Simulation summary

compound & symmetry & case & observed & theory & remark & low-frequency dielectric constant \\
\hline
ordered Mg$_{0.2}$Cd$_{0.8}$S$_{0.4}$Se$_{0.6}$ & Imm2, No. 44 & under biaxial strain of -1.5% in the (001) plane & - & PBEsol & doubtful & 9.8 \\
Tl$_{3}$In$_{2}$Cl$_{2}$Br$_{3}$ & Cm, No. 8 & - & - & PBEsol & - & 24.3 \\
Cu3PS4 & Pmn21 & -1% biaxial strain in the (010) plane & - & PBEsol & doubtful & 11.3 \\
rock salt quicklime & Fm$\bar{3}$m, No. 225 & under biaxial strain of -0.8% in the (111) plane & unstrained CaO (NaCl type, Fm-3m): static permittivity = 11.8 & r2SCAN+D3(BJ)-ATM & - & 13.3 \\
ScIn2N3 & Imm2 & - & - & PBEsol & doubtful & 12.6 \\
HgGaAlTeSe$_{3}$ & P1, No. 1 & - & - & r²SCAN & - & 12.2 \\
MgZnGeS$_{4}$ & I$\bar{4}$, No. 82 & under uniaxial strain of +2.4% in the [110] direction & - & r²SCAN & - & 8.0 \\
cesium hydrogen sulfide & P2$_{1}$/m, No. 11 & under biaxial strain of -0.5% in the (010) plane & - & PBEsol & - & 11.2 \\